Ga2Ti6N (P-3m1), (20-21) surface / r2SCAN / surface energy γ 1.9 J/m^2
Zn3Ag2Y (P6/mmm), (11-20) surface / r2SCAN / surface energy γ 1.2 J/m^2
Zn4Rh4Ba3 (I-43m), (100) surface / r2SCAN / surface energy γ 1.1 J/m^2
Na3LiHf2S6 (C2/m), (131) surface / r2SCAN / surface energy γ 0.5 J/m^2
CuMn8Sr8Na7H48 (Imm2), (11-1) surface / r2SCAN (remark: may be polar) / surface energy γ 0.4 J/m^2
ErAgSn (P63mc), (20-23) surface / r2SCAN / surface energy γ 1.3 J/m^2
AlNiTh (P-62m), (10-10) surface, no spin / r2SCAN / surface energy γ 1.6 J/m^2
Mo8Ca7SrBa8F56 (P1), (02-1) surface / r2SCAN+U / surface energy γ 0.5 J/m^2
CuMn2O5 (C2/c), (11-2) surface / r2SCAN+U+rVV10 (remark: may be polar) / surface energy γ 1.4 J/m^2
NiRe2Ti3 (P4/mmm), (001) surface, no spin / r2SCAN / surface energy γ 2.3 J/m^2
Al2TeSe4 (I4/m), (110) surface / r2SCAN+rVV10 / surface energy γ 0.4 J/m^2
Co3Fe2Th (Cmmm), (010) surface / r2SCAN / surface energy γ 1.8 J/m^2
dysprosium(III) selenide (Dy2Se3) (Pnma), (013) surface / r2SCAN+rVV10 / surface energy γ 0.8 J/m^2
Na2AgF4 (P21/c), (100) surface / r2SCAN / surface energy γ 0.4 J/m^2
AuCu18Sr17P18 (C2), (010) surface / r2SCAN / surface energy γ 0.9 J/m^2
InLaSrO4 (Pmc21), (110) surface / r2SCAN / surface energy γ 0.9 J/m^2